Task: estimate the DFT (PBEsol) result for a neutral Li-on-Sb antisite in Li3 Sb1 (Pm-3m, no. 221) (supercell size: 32 atoms).
Answer: density of states within about 0.4 eV of the Fermi level 0.296 states/eV per atom